Simulation summary

- BN (space group F-43m), Be on B's site next to Be on B's site, charge -1, spin 1/2, about C2v symmetry, nucleus: B with 4 N at 1.53 to 1.57 Å, 2.95 Å from the atom with the most spin, mean of 4 alike: PBEsol on HSE06 geometries a_iso(¹¹B) -3.73 MHz, ¹¹B anisotropic hyperfine constant b (A∥ = a + 2b) 0.46 MHz, boron-11 quadrupole coupling constant (QCC) -0.45 MHz, Voronoi spin population of the atom -0.001 electrons